formula, theory, sheet resistance [Ω/sq], active dopant at the surface [10¹⁹ cm⁻³]
"gallium-doped silicon (5×10¹⁸ cm⁻³) topped by 32 nm doped with phosphorus to 3.2×10²⁰ cm⁻³, after a drive-in of 0.001 s at 1200 °C", VASP (LDA), 167, 29.2
"40 nm Si with [As] = 5×10²⁰ cm⁻³ on a background of [B] = 1×10¹⁸ cm⁻³ (anneal: 1250 °C, 0.002 s, interstitial multiplier 5)", VASP (LDA), 134, 27.9
"indium-doped silicon (1×10¹⁸ cm⁻³) topped by 22 nm doped with phosphorus to 4×10²⁰ cm⁻³, after a drive-in of 0.0018 s at 1250 °C", our DFT code (PBEsol), 217, 34.8
"boron-doped silicon (1×10¹⁸ cm⁻³) topped by 20 nm doped with phosphorus to 1×10²⁰ cm⁻³, after a drive-in of 0.1 s at 1250 °C", our DFT code (PBEsol), 470, 8.78